DFT results

| Crystal | Space group | Case | Method | Remark | Result |
|---|---|---|---|---|---|
| orthorhombic Al₂Ni | Immm | (100) slab, slab thickness = 6.2 Å | GGA-PBEsol | - | calculated bandgap 0.00 eV |
| Sc4ZrPd5 | P4/mmm | (101) surface, 9.5 Å film | HSE | - | workfunction 3.65 eV |
| orthorhombic Mg₄Te₃S | Amm2 | - | HSE | - | atomic volume 31.8 Å³ per atom |
| monoclinic Mn₃TeO₈ | P2 | neutral missing O atom (v_{O}) (site 3 of 4), 24-site supercell | GGA-PBEsol | - | density of states within about 0.4 eV of the Fermi energy 0.359 states/eV per atom; spin polarization near E_F 2.74 %; total magnetic moment per cell 19.96 μB; largest single-site spin moment (m_max) 3.046 μB |
| orthorhombic TiSbTe | Immm | - | PET-MAD-S 1.6 (machine-learned potential) | - | ΔE_f -0.59 eV atom⁻¹ |
| monoclinic RuCoP₂ | P2₁/m | neutral antisite P on the Ru sublattice (P_{Ru}), relative to the pure elements, supercell of 32 atoms | SevenNet-l3i5 (machine-learned potential) | doubtful: it relaxed to a cell whose proportions differ from the given one's by over 8% | defect formation energy 1.77 eV |
| tetragonal In₁₂La₃Mg | P4/mmm | Sr-on-La substitution (Sr_{La}) (site 1 of 2), on 1 of 6 sublattice sites | PET-OMat-S (machine-learned potential) | - | energy of substitution 0.75 eV |
| YbPdTl | P31m | Zn substituting for Tl, 1 in 9 | r²SCAN | - | energy of substitution 0.00 eV |
| monoclinic CrSc₂C₂ | C2/m | - | MACE-MPA-0 (machine-learned potential) | - | atomic volume 13.5 Å³ per atom |
| tetragonal SnY₂S | I4₁/amd | - | PET-OMAD-S (machine-learned potential) | - | atomic volume 24.9 Å³ per atom |
| tetragonal InRh₂Mg | P4/mmm | neutral missing Mg atom (v_{Mg}), 32-site supercell | LDA+SOC | - | density of states within about 0.4 eV of the Fermi energy 0.534 states/eV per atom |
| orthorhombic Al₄RuMo | Cmmm | (100) slab, slab thickness = 4.5 Å | GGA-PBEsol | - | density of states within about 0.2 eV of the Fermi energy 0.889 states/eV per atom |
| orthorhombic NaCN₄H₃O | Pmma | P-on-C substitution (P_{C}), on 1 of 4 sublattice sites | r2SCAN+D3(BJ) | - | energy of substitution 1.93 eV |
| Ag3Al5 | P-4m2 | Cd substituting for Ag (next to 4 Ag and 8 Al), 1 in 12 | r²SCAN | - | energy of substitution 0.40 eV |
| tetragonal In₂FeSe₄ | I-42m | (101) slab, slab thickness = 10.3 Å | r2SCAN+rVV10 | - | E_vac − E_VBM 5.18 eV |
| Bi₅SbS₃Te₆ | - | neutral missing S atom (v_{S}) (site 1 of 3) in a sheet, relative to the pure elements, supercell of 30 atoms | HSE | doubtful: it includes the strain energy of another functional's geometry | defect formation energy 1.25 eV |